Ti2Mo5S13 [R3] by LDA => net spin moment 0.0 μB/atom
sudburyite (PdSb), (101̄1) surface by r2SCAN+rVV10 => surface energy per unit area 1.0 J m⁻²
PbTaF₇ [P2₁/m] by r²SCAN => density 7.12 g cm⁻³, decomposition energy (negative if stable) -83 meV atom⁻¹, energy of cohesion 5.13 eV atom⁻¹
BaRhGe [Pnma], (001) surface by r²SCAN => surface energy per unit area 0.4 J m⁻²
GdZrSb [I4/mmm], (001) surface by RPBE => final-state energy E_FS for CH₄ dissociation (adjacent fragments, RPBE) 0.54 eV
Li₄(SO₄)S [I4₁/amd] by r²SCAN => E_form -1.8 eV atom⁻¹
tetragonal MoGe₂, (101) surface by GGA-PBE => surface energy per unit area 1.5 J m⁻²
CsLuS₂ [R3̄m] by r2SCAN+rVV10 => net spin moment 0.0 μB/atom